First-principles data

Within r²SCAN+D3(BJ), C$_{12}$H$_{24}$MnN$_{6}$O$_{2}$S$_{4}$ in P2$_{1}$/c, No. 14 (external pressure of 2 GPa) is found to have a net magnetization of 0.10 μB per atom.

Within DFT (LDA), Hf$_{3}$FeIr$_{2}$ in P4/mmm, No. 123 (-2.4% (001) biaxial strain) (remark: doubtful) is found to have a net magnetization of 0.10 μB per atom.

Within DFT (LDA), TiReS$_{4}$ in P$\bar{3}$m1, No. 164 (external pressure of 1 GPa) is found to have a net magnetization of 0.00 μB per atom.

FeCo$_{3}$Si$_{2}$ in C2/m, No. 12 was studied in DFT-HSE06 (remark: doubtful), where its net magnetization equals 1.17 μB per atom.

MnCu3Zn4 in P4/mmm was studied in WC, where its net magnetization equals 0.32 μB per atom.

Within mBEEF, Tl2MoBr5I in I4mm is found to have a net magnetization of 0.22 μB per atom.

Within DFT (LDA), La$_{2}$MnCo$_{3}$P$_{4}$ in P$\bar{4}$m2, No. 115 (at the lattice parameters of La$_{2}$MnIr$_{3}$P$_{4}$) is found to have a net magnetization of 0.22 μB per atom.

Within DFT-r2SCAN, FeCo3 in P63/mmc is found to have a net magnetization of 2.06 μB per atom.

SmCoSi in P4/nmm, No. 129 (external pressure of 9 GPa) was studied in PBEsol+SOC, where its net magnetization equals 1.93 μB per atom.

Within DFT-PBEsol, Co3Pd in Pmmn (on the lattice of Co3Ni) is found to have a net magnetization of 1.32 μB per atom.

Gd$_{3}$Cd$_{7}$ in Cmmm, No. 65 was studied in DFT-r2SCAN, where its net magnetization equals 2.27 μB per atom.

CoAg in R$\bar{3}$m, No. 166 (spin-polarized, FM) was studied in rSCAN, where its net magnetization equals 0.92 μB per atom.

Within AM05, Sc$_{2}$CrMnCSi$_{2}$ in Cm, No. 8 (Cm-ordered, unlike-pair fraction 33%) is found to have a net magnetization of 0.11 μB per atom.

Co$_{2}$PdSiO$_{4}$ in Fmm2, No. 42 (+3% (001) biaxial strain) was studied in mBEEF, where its net magnetization equals 0.75 μB per atom.

Within OFR2, CuGeF$_{6}$ in R$\bar{3}$, No. 148 is found to have a net magnetization of 0.12 μB per atom.

Ti$_{2}$Cr$_{2}$CN$_{3}$ in Cmm2, No. 35 was studied in SCAN+rVV10, where its net magnetization equals 0.00 μB per atom.